Simulation summary

r²SCAN predicts that CdS (P63mc) (wurtzite structure, in tension along [2-1-10], other stresses relaxed) has a true stress at 15% elongation of 5.60 GPa, a true stress at 15.6% elongation of 5.67 GPa, a true stress at 16.2% elongation of 5.80 GPa, a true stress at 17.5% elongation of 5.98 GPa, a true stress at 19.1% elongation of 6.08 GPa and a true stress at 19.5% elongation of 6.06 GPa. RPBE predicts that TiO2 (P42/mnm) (rutile-type structure, in tension along [001], other stresses relaxed) (remark: past the first instability in r2SCAN) has a true stress at 15% elongation of 31.6 GPa, a true stress at 17.5% elongation of 34.2 GPa, a true stress at 20% elongation of 36.6 GPa, a true stress at 22.5% elongation of 38.4 GPa, a true stress at 25% elongation of 39.7 GPa and a true stress at 27.5% elongation of 40.8 GPa. RPBE predicts that NaCl (Fm-3m) (in tension along [111], other stresses relaxed) (remark: past the first instability in r2SCAN) has a true stress at 52.5% elongation of 9.58 GPa, a true stress at 55% elongation of 9.49 GPa and a true stress at 57.5% elongation of 9.38 GPa. PBEsol gives an ordered alloy with Ge on 1 of 8 In sites in InP (indium monophosphide) (F-43m) (charge-neutral In7GeP8 cell with F-43m symmetry, under [111] uniaxial tensile stress, remaining stresses zero) a true stress at 15% elongation of 11.1 GPa, a true stress at 17.5% elongation of 11.7 GPa, a true stress at 18.5% elongation of 11.8 GPa, a true stress at 20% elongation of 11.6 GPa and a true stress at 22.5% elongation of 10.4 GPa. PBEsol gives RuSi (ruthenium monosilicide) (Pm-3m) (uniaxial tension along [111] superimposed on a constant hydrostatic pressure of 4 GPa, other stress components relaxed, stress and strain relative to the hydrostatic state) a true stress at 1% elongation of 2.28 GPa, a true stress at 2.5% elongation of 5.78 GPa, a true stress at 5% elongation of 10.9 GPa and a true stress at 7.5% elongation of 15.0 GPa. RPBE gives TaN (P-6m2) (WC-type structure, in tension along [2-1-13], other stresses relaxed) (remark: past the first instability in r2SCAN) a true stress at 15% elongation of 41.9 GPa, a true stress at 17.5% elongation of 42.2 GPa, a true stress at 20% elongation of 41.4 GPa and a true stress at 22.5% elongation of 38.6 GPa. RPBE predicts that ZnO (zinc monoxide) (P6_3mc) (B4 phase, fixed isotropic pressure 8 GPa, tensile axis [2-1-10], all other stresses relaxed, hydrostatic state as the reference for stress and strain) has a true stress at 1% elongation of 1.01 GPa, a true stress at 2.5% elongation of 2.52 GPa, a true stress at 5% elongation of 4.97 GPa, a true stress at 7.5% elongation of 7.24 GPa, a true stress at 10% elongation of 9.32 GPa and a true stress at 12.5% elongation of 11.0 GPa. PBEsol predicts that PtAl2 (platinum dialuminide) (Fm-3m) (CaF2-type, uniaxial tensile stress along [100] superimposed on a fixed hydrostatic pressure of 8 GPa, other stresses relaxed, stress and strain measured from the pressurized state) (remark: past the first instability in r2SCAN) has a true stress at 55% elongation of 46.0 GPa, a true stress at 57.5% elongation of 45.9 GPa, a true stress at 60% elongation of 45.6 GPa and a true stress at 62.5% elongation of 44.6 GPa. PBEsol gives Y2O3 (yttrium sesquioxide) (Ia-3) (cubic bixbyite, relaxed uniaxial tension in the [100] direction) a true stress at 15% elongation of 27.1 GPa and a true stress at 17.5% elongation of 31.8 GPa. PBEsol predicts that Co (cobalt metal) (P6_3/mmc) ([10-11] tensile deformation with full transverse and shear relaxation) has a true stress at 8.8% elongation of -2.80 GPa and a true stress at 10% elongation of -7.48 GPa. PBEsol gives CoAl (cobalt monoaluminide) (Pm-3m) (uniaxial tension along [100] superimposed on a constant hydrostatic pressure of 4 GPa, other stress components relaxed, stress and strain relative to the hydrostatic state) a true stress at 15% elongation of 16.3 GPa, a true stress at 17.5% elongation of 17.4 GPa, a true stress at 20% elongation of 18.8 GPa, a true stress at 22.5% elongation of 20.5 GPa and a true stress at 25% elongation of 22.4 GPa. r²SCAN predicts that an ordered alloy with Mn on 1 of 8 Ti sites in TiN (Fm-3m) (neutral Ti7MnN8 cell of symmetry Fm-3m, in tension along [100], other stresses relaxed) has a true stress at 15% elongation of 30.6 GPa, a true stress at 17.5% elongation of 30.4 GPa and a true stress at 20% elongation of 29.4 GPa. r²SCAN gives ZnS (zinc monosulfide) (F-43m) ([110] tensile deformation with full transverse and shear relaxation) a true stress at 30% elongation of 11.7 GPa and a true stress at 32.5% elongation of 11.5 GPa. PBEsol gives NbC (Fm-3m) (in tension along [110], other stresses relaxed) a true stress at 1% elongation of 4.81 GPa, a true stress at 2.5% elongation of 11.7 GPa, a true stress at 5% elongation of 21.5 GPa and a true stress at 7.5% elongation of 30.1 GPa. RPBE gives SiO2 (silicon(IV) oxide) (P4_2/mnm) (rutile-type, [100] uniaxial tension, all other stress components relaxed) a true stress at 1% elongation of 2.83 GPa, a true stress at 2.5% elongation of 6.80 GPa, a true stress at 5% elongation of 12.7 GPa, a true stress at 7.5% elongation of 17.6 GPa and a true stress at 10% elongation of 21.1 GPa. PBEsol gives TiAl (P4/mmm) (L10 structure, in uniaxial strain normal to (001), lateral lattice held) (remark: past the first instability in r2SCAN) a true stress at 24% elongation of 25.7 GPa, a true stress at 27% elongation of 26.9 GPa, a true stress at 30% elongation of 27.6 GPa, a true stress at 33% elongation of 28.0 GPa, a true stress at 36% elongation of 28.1 GPa and a true stress at 39% elongation of 27.8 GPa. PBEsol gives WC (tungsten monocarbide) (P-6m2) (WC structure, strained along the (0001) normal, in-plane lattice vectors fixed) (remark: past the first instability in r2SCAN) a true stress at 33% elongation of 108.2 GPa and a true stress at 36% elongation of 105.8 GPa. PBEsol gives BaZrO3 (Pm-3m) (cubic perovskite structure, in tension along [100], other stresses relaxed) a true stress at 1% elongation of 2.75 GPa and a true stress at 2.5% elongation of 6.38 GPa. RPBE gives an ordered alloy with Zn on 1 of 16 W sites in W (Im-3m) (neutral W15Zn cell of symmetry Pm-3m, in tension along [100], other stresses relaxed) a true stress at 1% elongation of 3.30 GPa, a true stress at 2.5% elongation of 7.78 GPa, a true stress at 5% elongation of 14.1 GPa, a true stress at 7.5% elongation of 18.6 GPa, a true stress at 10% elongation of 21.0 GPa and a true stress at 12.5% elongation of 21.8 GPa. PBEsol gives TiB2 (titanium diboride) (P6/mmm) (AlB2-type, uniaxial tension along [10-10], other stress components relaxed) a true stress at 1% elongation of 6.36 GPa, a true stress at 2.5% elongation of 15.2 GPa, a true stress at 5% elongation of 28.5 GPa, a true stress at 7.5% elongation of 39.7 GPa, a true stress at 10% elongation of 48.3 GPa and a true stress at 12.5% elongation of 54.4 GPa. RPBE predicts that Mo3Al intermetallic (Pm-3n) (Cr3Si-type, uniaxial tension along [111], other stress components relaxed) has a true stress at 25% elongation of 28.9 GPa. RPBE predicts that ZrN (zirconium(III) nitride) (Fm-3m) (uniaxial tension along [111] superimposed on a constant hydrostatic pressure of 4 GPa, other stress components relaxed, stress and strain relative to the hydrostatic state) has a true stress at 1% elongation of 3.07 GPa, a true stress at 2.5% elongation of 7.67 GPa, a true stress at 5% elongation of 15.2 GPa, a true stress at 7.5% elongation of 22.8 GPa, a true stress at 10% elongation of 30.3 GPa and a true stress at 12.5% elongation of 37.6 GPa. PBEsol gives AlAs (aluminium arsenide) (F-43m) (uniaxial tension along [111] superimposed on a constant hydrostatic pressure of 4 GPa, other stress components relaxed, stress and strain relative to the hydrostatic state) a true stress at 1% elongation of 1.34 GPa, a true stress at 2.5% elongation of 3.34 GPa, a true stress at 5% elongation of 6.61 GPa, a true stress at 7.5% elongation of 9.80 GPa, a true stress at 10% elongation of 12.7 GPa and a true stress at 12.5% elongation of 15.2 GPa. r2SCAN+rVV10 predicts that SnS2 (stannic sulfide) (P-3m1) (1T, uniaxial stress, tensile along [10-10], other stress components fully relaxed) (remark: past the first instability in r2SCAN+rVV10) has a true stress at 15% elongation of 10.6 GPa, a true stress at 17.5% elongation of 10.7 GPa, a true stress at 18.8% elongation of 10.6 GPa and a true stress at 20% elongation of 10.3 GPa.